DFT results

the intermediate in the aqueous cleavage of the Ti-N bond of Ti(OOH)(OH)2-NHTi(OH)3 (a cluster model of titanium nitride in peroxide) by HF2⁻, 3 further explicit waters, etchant at 1 mol/L, a path on which the metal first binds the new group; at this point: with the bond whole and a new group other than water on the metal by ωB97M-V/SMD//B3LYP-D4 → Wiberg bond order between the central Ti and the leaving N 0.56, q<sub>IAO</sub>(central Ti) 1.52 e, IAO atomic charge on the departing N atom -0.94 e, Ti-F Wiberg bond order (new bond) 0.74